Calculated properties

| Crystal | Case | Functional | Length of the new Br-In bond in the product [Å] | Length of the new S-O bond in the product [Å] |
|---|---|---|---|---|
| clean bixbyite In2O3(111) | ligand transfer O* + SOBr2 → O-SOBr* + Br*, which hands Br to a top In atom (originally bonded to 5 O), 1.78 nm² cell | r2SCAN+rVV10 | 2.61 | 1.56 |